Calculated properties

Crystal	Symmetry	Case	Method	Volume per atom [Å³ per atom]
GePb2Te3	P-3m1	-	optB88-vdW	34.0
Sn3PbGe8	Cm	-	HSE06	27.1
TiW6Ga	Amm2	-	optB88-vdW	15.9
In4BAs4Sb	R3m	at 3 GPa	optPBE-vdW	26.7
TaNbC	P-1	-	r2SCAN	14.0
Cu3AuSn2	P-3m1	-	HSE06	16.8
YTeBr	Pmmn	+1% biaxial strain in the (001) plane	r²SCAN+rVV10	35.3
In2CoNiSb2	R3m	-1% biaxial strain in the (10-10) plane	N12	18.9